CeRuSbO (P4/nmm, No. 129) / HSE / net magnetization: 0.25 μ_B/atom
FePdNi (I4mm, No. 107) / GGA-PBEsol / net magnetization: 1.24 μ_B/atom